DFT results

orthorhombic lutetium vanadium antimonide Lu6VSb2 [Cmcm]; r2SCAN meta-GGA; V/N: 25.5 Å^3/atom
tetragonal cesium titanium oxide CsTiO2 [I-4]; r²SCAN+U; V/N: 19.5 Å^3/atom